DFT results

formula  space group  functional  N 2p orbital occupancy per atom  occupied N 2p band center relative to the valence band maximum [eV]  Cl 3p orbital occupancy per atom  occupied Cl 3p band center relative to the valence band maximum [eV]
C14H14ClNO6  P-1  r²SCAN+rVV10  3.7  -6.09  5.1  -3.33